1. Mg<sub>2</sub>PtSi<sub>2</sub> (space group No. 127): HSE06 formation energy -0.5 eV per atom
2. HgPtCl<sub>6</sub> (space group No. 12), ε_[001] = -1.5%, uniaxial: r2SCAN+D3(BJ) theoretical smallest direct gap 1.597 eV